Calculated properties

Q: What does r²SCAN give for Ca2Pt4P3 (space group I-4m2)?
A: The interband ε_2 at 0.5 eV is 28, the interband ε_2 at 0.75 eV is 19, the interband ε_2 at 1 eV is 18, the interband ε_2 at 1.25 eV is 26, the interband ε_2 at 1.5 eV is 23 and the interband ε_2 at 2 eV is 13.

Q: What does r²SCAN give for Nb3P2 (space group Pnma)?
A: The interband ε_2 at 0.5 eV is 78, the interband ε_2 at 0.75 eV is 59, the interband ε_2 at 1 eV is 42, the interband ε_2 at 1.25 eV is 36, the interband ε_2 at 1.5 eV is 28 and the interband ε_2 at 2 eV is 23.

Q: What does r²SCAN give for Co₂GaGe₂ (space group P3̄m1)?
A: The interband ε_2 at 3 eV is 10 and the interband ε_2 at 5 eV is 27.

Task: estimate the r²SCAN result for Ti₃Ni₅P₄ (space group Pm).
Answer: interband ε_2 at 3 eV 15 and interband ε_2 at 5 eV 8.9

Q: What does r²SCAN give for Ca₂Pd₁₂P₇ (space group P3̄)?
A: The interband ε_2 at 3 eV is 7.7 and the interband ε_2 at 5 eV is 6.6.

Task: estimate the r²SCAN result for CaGe (space group Cmcm).
Answer: interband ε_2 at 0.5 eV 8.7, interband ε_2 at 0.75 eV 10, interband ε_2 at 1 eV 8.1, interband ε_2 at 1.25 eV 4.5, interband ε_2 at 1.5 eV 4.3 and interband ε_2 at 2 eV 12

Q: What does r²SCAN give for D022 VPt₃?
A: The interband ε_2 at 3 eV is 23 and the interband ε_2 at 5 eV is 6.3.

Task: estimate the r²SCAN result for Ni₆Zn₅In (space group Immm).
Answer: interband ε_2 at 3 eV 6.3 and interband ε_2 at 5 eV 6.4

Q: What does r²SCAN give for Y₂PdS (space group Cmcm)?
A: The interband ε_2 at 3 eV is 7.7 and the interband ε_2 at 5 eV is 5.9.

Task: estimate the r²SCAN+rVV10 result for LaAcTh₂Sb₄ (space group P2/m).
Answer: interband ε_2 at 0.5 eV 1.6, interband ε_2 at 0.75 eV 0.80, interband ε_2 at 1 eV 0.60, interband ε_2 at 1.25 eV 1.0, interband ε_2 at 1.5 eV 4.0 and interband ε_2 at 2 eV 6.4

Task: estimate the r²SCAN result for CaYZn (space group I4mm).
Answer: interband ε_2 at 0.5 eV 42, interband ε_2 at 0.75 eV 45, interband ε_2 at 1 eV 44, interband ε_2 at 1.25 eV 24, interband ε_2 at 1.5 eV 25 and interband ε_2 at 2 eV 12

Q: What does r²SCAN give for CaMgAgSn₂ (space group I4̄m2)?
A: The interband ε_2 at 3 eV is 13 and the interband ε_2 at 5 eV is 5.4.

Task: estimate the r²SCAN result for YSc2ZrSb2 (space group I4mm).
Answer: interband ε_2 at 0.5 eV 35, interband ε_2 at 0.75 eV 23, interband ε_2 at 1 eV 16, interband ε_2 at 1.25 eV 20, interband ε_2 at 1.5 eV 18 and interband ε_2 at 2 eV 12

Q: What does r²SCAN give for TiVC (space group I-42d)?
A: The interband ε_2 at 0.5 eV is 52, the interband ε_2 at 0.75 eV is 35, the interband ε_2 at 1 eV is 30, the interband ε_2 at 1.25 eV is 27, the interband ε_2 at 1.5 eV is 25 and the interband ε_2 at 2 eV is 20.

Q: What does r²SCAN give for YFeAl₂ (space group Cmcm)?
A: The interband ε_2 at 0.5 eV is 33, the interband ε_2 at 0.75 eV is 25, the interband ε_2 at 1 eV is 24, the interband ε_2 at 1.25 eV is 27, the interband ε_2 at 1.5 eV is 28 and the interband ε_2 at 2 eV is 20.

Task: estimate the r²SCAN result for Mg6Pd5Au (space group Cmmm).
Answer: interband ε_2 at 3 eV 7.5 and interband ε_2 at 5 eV 3.2

Q: What does r²SCAN give for LaAg₂In₃ (space group Immm)?
A: The interband ε_2 at 3 eV is 11 and the interband ε_2 at 5 eV is 5.2.

Q: What does r²SCAN give for YRhAg₂ (space group I4/mmm)?
A: The interband ε_2 at 3 eV is 14 and the interband ε_2 at 5 eV is 6.6.

Q: What does r²SCAN give for Sc2AuSi2 (space group C2/m)?
A: The interband ε_2 at 3 eV is 13 and the interband ε_2 at 5 eV is 11.

Q: What does r²SCAN give for La₂Ni₄InGa (space group P3̄m1)?
A: The interband ε_2 at 3 eV is 11 and the interband ε_2 at 5 eV is 7.1.

Task: estimate the r²SCAN result for Ca₂RhAs₂ (space group C2/m).
Answer: interband ε_2 at 3 eV 7.7 and interband ε_2 at 5 eV 6.6

Task: estimate the r²SCAN+rVV10 result for Y6BiSb2Te3 (space group C2/m).
Answer: interband ε_2 at 0.5 eV 7.1, interband ε_2 at 0.75 eV 2.2, interband ε_2 at 1 eV 1.1, interband ε_2 at 1.25 eV 0.78, interband ε_2 at 1.5 eV 2.3 and interband ε_2 at 2 eV 4.8

Q: What does r²SCAN+rVV10 give for Hf₂TaTe₆ (space group C2/m)?
A: The interband ε_2 at 3 eV is 5.6 and the interband ε_2 at 5 eV is 10.

Task: estimate the r²SCAN result for Y₂Rh₂Ga (space group C2/c).
Answer: interband ε_2 at 0.5 eV 79, interband ε_2 at 0.75 eV 49, interband ε_2 at 1 eV 40, interband ε_2 at 1.25 eV 29, interband ε_2 at 1.5 eV 24 and interband ε_2 at 2 eV 17